First-principles data

According to derived from the RPA on a second structure type (on r2SCAN's orbitals), AgI (F-43m) (type: rock salt) has a magnitude of the RPA total-energy difference relative to the rocksalt (B1) phase of 21 meV atom⁻¹.

At the derived from the RPA on a second structure type (on r2SCAN's orbitals) level, germanium(II) sulfide (GeS) (P63mc) (type: rock salt) shows a magnitude of the RPA total-energy difference relative to the rocksalt (B1) phase of 55 meV atom⁻¹.

At the derived from the RPA on a second structure type (on r2SCAN's orbitals) level, wurtzite lithium bromide (P63mc) shows a magnitude of the RPA total-energy difference relative to the rocksalt (B1) phase of 3 meV atom⁻¹.